{"compound": "NTa3Zn2(001) slab", "space_group": "P4_132, #213", "system": "film 3.5 angstroms in thickness", "method": "GAM", "remark": "doubtful: it includes the strain energy of another functional's geometry", "surface energy [J/m²]": 2.97}